DFT results

When rutile SnO2 (averaged over directions) is calculated with HSE06 (partly with r2SCAN force constants) + Boltzmann transport (3- and 4-phonon and isotope scattering) (remark: not checked against measurements), the κph at 300 K for a 20 nm phonon-boundary scattering length is 12.3 W m⁻¹ K⁻¹, the κph at 300 K for a 100 nm phonon-boundary scattering length is 24.1 W m⁻¹ K⁻¹ and the κph at 300 K for a 1000 nm phonon-boundary scattering length is 38.3 W m⁻¹ K⁻¹. We ran PBEsol (partly with r2SCAN force constants) + T-matrix and Boltzmann transport on a magnesium-for-boron substitution in cubic BAs (charge -1, no free-carrier scattering, 1e20 defects/cm³) (remark: the same calculation in r2SCAN missed its lab check on dopants that give free carriers) and found that its κph at 300 K for a 20 nm phonon-boundary scattering length is 16.7 W m⁻¹ K⁻¹, its κph at 300 K for a 100 nm phonon-boundary scattering length is 39.7 W m⁻¹ K⁻¹ and its κph at 300 K for a 1000 nm phonon-boundary scattering length is 70.6 W m⁻¹ K⁻¹. We ran PBEsol (partly with r2SCAN force constants) + T-matrix and Boltzmann transport on a bismuth-for-germanium substitution in zinc-blende Ge0.5Si0.5 (ordered model, charge +1, no free-carrier scattering, 1e20 defects/cm³) (remark: the same calculation in r2SCAN missed its lab check on dopants that give free carriers; the real, disordered material conducts heat much less well) and found that its κph at 300 K for a 20 nm phonon-boundary scattering length is 7.56 W m⁻¹ K⁻¹, its κph at 300 K for a 100 nm phonon-boundary scattering length is 15.1 W m⁻¹ K⁻¹ and its κph at 300 K for a 1000 nm phonon-boundary scattering length is 24.3 W m⁻¹ K⁻¹. We ran PBEsol (partly with r2SCAN force constants) + T-matrix and Boltzmann transport on a substitutional niobium impurity in Si-I (charge +1, Nb relaxed off the site, no free-carrier scattering) (remark: the same calculation in r2SCAN missed its lab check on dopants that give free carriers; rough, as it's largely extrapolated to long waves; from a small supercell, whose images affect the defect strongly) and found that its κph (T = 300 K, n_def = 1 × 10²¹ cm⁻³) is 20.1 W m⁻¹ K⁻¹. When H on P's site in zinc-blende InP (F-43m) (neutral, H relaxed off the site, like an interstitial beside a vacancy, 1e20 defects/cm³) is calculated with PBEsol (partly with r2SCAN force constants) + T-matrix and Boltzmann transport (remark: the same calculation in r2SCAN missed its lab check), the κph at 300 K for a 20 nm phonon-boundary scattering length is 3.00 W m⁻¹ K⁻¹, the κph at 300 K for a 100 nm phonon-boundary scattering length is 5.28 W m⁻¹ K⁻¹ and the κph at 300 K for a 1000 nm phonon-boundary scattering length is 8.63 W m⁻¹ K⁻¹. When a substitutional indium impurity in cubic diamond (C) (charge -1, no free-carrier scattering) is calculated with r2SCAN + T-matrix and Boltzmann transport (remark: this method missed its lab check on dopants that give free carriers), the phononic thermal conductivity at 300 K with 1 × 10¹⁷ defects per cubic centimeter is 2310 W m⁻¹ K⁻¹, the phonon heat conductivity for 1 × 10¹⁸ defects per cubic centimetre at 300 K is 2140 W m⁻¹ K⁻¹, the lattice thermal conductivity at 300 K for a defect concentration of 1 × 10¹⁹ cm⁻³ is 1440 W m⁻¹ K⁻¹ and the phonon thermal conductivity at 300 K and a defect density of 1 × 10²⁰ cm⁻³ is 459 W m⁻¹ K⁻¹. When an arsenic-for-phosphorus substitution in cubic BP (neutral) is calculated with PBEsol (partly with r2SCAN force constants) + T-matrix and Boltzmann transport (remark: the same calculation in r2SCAN missed its lab check), the phononic thermal conductivity at 300 K with 1 × 10¹⁷ defects per cubic centimeter is 493 W m⁻¹ K⁻¹, the phonon heat conductivity for 1 × 10¹⁸ defects per cubic centimetre at 300 K is 472 W m⁻¹ K⁻¹, the lattice thermal conductivity at 300 K for a defect concentration of 1 × 10¹⁹ cm⁻³ is 375 W m⁻¹ K⁻¹, the phonon thermal conductivity at 300 K and a defect density of 1 × 10²⁰ cm⁻³ is 205 W m⁻¹ K⁻¹ and the κph (T = 300 K, n_def = 1 × 10²¹ cm⁻³) is 77.7 W m⁻¹ K⁻¹. We ran r2SCAN + T-matrix and Boltzmann transport on a tin-for-silicon substitution in beta-Si3N4 (neutral, 1e20 defects/cm³, averaged over directions) (remark: this method missed its lab check; may not be converged in the phonon mesh; this method makes the pure crystal's conductivity far too high) and found that its κ_lat at 300 K with the defects modeled as pure mass disorder is 85.9 W m⁻¹ K⁻¹ and its κL (300 K, defect IFC perturbation only) is 121 W m⁻¹ K⁻¹.